{"formula": "Th3Pt4", "sg": "R-3", "xc": "r2SCAN", "interband part of Im ε(ω) at a photon energy of 0.5 eV": 96, "interband part of Im ε(ω) at a photon energy of 0.75 eV": 63, "interband part of Im ε(ω) at a photon energy of 1 eV": 41, "interband part of Im ε(ω) at a photon energy of 1.25 eV": 31, "interband part of Im ε(ω) at a photon energy of 1.5 eV": 23, "interband part of Im ε(ω) at a photon energy of 2 eV": 16}
{"formula": "AgPd2Se3", "sg": "P-3m1", "xc": "r2SCAN", "interband part of Im ε(ω) at a photon energy of 0.5 eV": 35, "interband part of Im ε(ω) at a photon energy of 0.75 eV": 29, "interband part of Im ε(ω) at a photon energy of 1 eV": 18, "interband part of Im ε(ω) at a photon energy of 1.25 eV": 17, "interband part of Im ε(ω) at a photon energy of 1.5 eV": 22, "interband part of Im ε(ω) at a photon energy of 2 eV": 26}